Computed values

Task: estimate the CCSD(T) with measured sublimation enthalpies result for the reaction MoOCl4(g) + 2 SiH4(g) → Mo(s) + 2 SiCl2(g) + 4 H2(g) + 1/2 O2(g).
Answer: ΔrH(298 K) 1.60 eV

Task: estimate the ωB97M-V with measured sublimation enthalpies result for rhodium growth via Rh(CH2CHCH2)3(gas) + 15/2 HCHO(gas) → Rh(solid) + 9/2 C2H4(gas) + 15/2 CO(gas) + 6 H2(gas) (remark: this method missed its lab check).
Answer: ΔrH(298 K) -0.43 eV

Q: What does ωB97M(2) with measured sublimation enthalpies give for the reaction Ru(dmpd)2(g) + 3/2 (CH3)3CNH2(g) → Ru(s) + 37/4 C2H4(g) + 3/2 HCN(g) (dmpd: 2,4-dimethylpentadienyl) (remark: the same calculation in ωB97M-V missed its lab check)?
A: The ΔrH(298 K) is 8.25 eV.

Q: What does ωB97M(2) with measured sublimation enthalpies and rev-vdW-DF2's formation energy of the solid give for the reaction Ir(CH2CHCH2)3(g) + AlH3(N(CH3)3)(g) → IrAl(s) + 11/2 C2H4(g) + HCN(g) + 2 H2(g) (remark: the same calculation in ωB97M-V missed its lab check)?
A: The ΔrH(298 K) is 1.35 eV.

Q: What does ωB97M-V with measured sublimation enthalpies give for the reaction Ir(CH2CHCH2)3(g) + 18 H2O(g) → Ir(s) + 9 CO2(g) + 51/2 H2(g) (remark: this method missed its lab check)?
A: The ΔrH(298 K) is 6.42 eV.

Q: What does ωB97M(2) with measured sublimation enthalpies and rev-vdW-DF2's formation energy of the solid give for the reaction Rh(acac)(CO)2(g) + Al(CH3)3(g) → RhAl(s) + CH3CCC(CH3)O(g) + C2H2(g) + 3 CO(g) + 4 H2(g) (acac: acetylacetonate) (remark: the same calculation in ωB97M-V missed its lab check)?
A: The ΔrH(298 K) is 4.84 eV.

Q: What does ωB97M-V with measured sublimation enthalpies and rev-vdW-DF2's formation energy of the solid give for the reaction 14 Al(CH3)2Cl(g) + TiF4(g) → Al3Ti(s) + 7 Al(CH3)Cl2(g) + 4 AlF(g) + 21 CH3(g) (remark: this method missed its lab check)?
A: The ΔrH(298 K) is 41.60 eV.

Task: estimate the ωB97M(2) with measured sublimation enthalpies and rev-vdW-DF2's formation energy of the solid result for the reaction WF6(g) + 7/6 Si3H8(g) → WSi2(s) + 3/2 SiF4(g) + 14/3 H2(g) (remark: the same calculation in ωB97M-V missed its lab check).
Answer: ΔrH(298 K) -7.52 eV

Q: What does ωB97M(2) with measured sublimation enthalpies and rev-vdW-DF2's formation energy of the solid give for the reaction Ni(CH2CHCH2)Cp(g) + 6 SiH2Cl2(g) → NiSi2(s) + CpH(g) + 4 SiHCl3(g) + CH3CHCH2(g) + 3 H2(g) (remark: the same calculation in ωB97M-V missed its lab check)?
A: The ΔrH(298 K) is -1.15 eV.

Q: What does CCSD(T) with measured sublimation enthalpies and rev-vdW-DF2's formation energy of the solid give for the reaction Ti(N(CH3)2)4(g) + 2 SiH3N(CH3)2(g) → TiSi2(s) + 6 CH3NCH2(g) + 6 H2(g)?
A: The ΔrH(298 K) is 6.44 eV.

Q: What does ωB97M(2) with measured sublimation enthalpies and rev-vdW-DF2's formation energy of the solid give for the reaction CoCp(CO)2(g) + 4 SiH2I2(g) → CoSi2(s) + CpH(g) + 2 SiI4(g) + 2 CO(g) + 7/2 H2(g) (remark: the same calculation in ωB97M-V missed its lab check)?
A: The ΔrH(298 K) is 1.23 eV.

Task: estimate the CCSD(T) with measured sublimation enthalpies and rev-vdW-DF2's formation energy of the solid result for the reaction 5 Al(C2H5)3(g) + TiI4(g) → TiAl(s) + 4 Al(C2H5)2I(g) + 7 C2H2(g) + 21/2 H2(g).
Answer: ΔrH(298 K) 16.89 eV

Task: estimate the CCSD(T) with measured sublimation enthalpies and rev-vdW-DF2's formation energy of the solid result for MoSi2(s) formation via MoF5(g) + 13/4 SiH3N(CH3)2(g) → MoSi2(s) + 5/4 SiF4(g) + 13/4 CH3NCH2(g) + 13/2 H2(g).
Answer: ΔrH(298 K) -5.51 eV

Q: What does ωB97M-V with measured sublimation enthalpies and rev-vdW-DF2's formation energy of the solid give for the reaction 6 Al(CH3CH(CH2)CH3)3(g) + Ru(C6H6)(chd)(g) → RuAl6(s) + chd(g) + C6H6(g) + 17/2 CH3CH(CH3)CH3(g) + 19/2 CH3C(CH2)CH3(g) + 1/2 H2(g) (chd: 1,3-cyclohexadiene) (remark: this method missed its lab check)?
A: The ΔrH(298 K) is -1.66 eV.

Task: estimate the ωB97M(2) with measured sublimation enthalpies and rev-vdW-DF2's formation energy of the solid result for the reaction Ta((CH3)3CN)(N(CH3)2)3(g) + 3/2 [Al(N(CH3)2)3]2(g) → Al3Ta(s) + CH3C(CH2)CH3(g) + 13/2 HN(CH3)2(g) + 9/2 CH3NCH2(g) + 2 HCN(g) + 3/2 H2(g) (remark: the same calculation in ωB97M-V missed its lab check).
Answer: ΔrH(298 K) 14.81 eV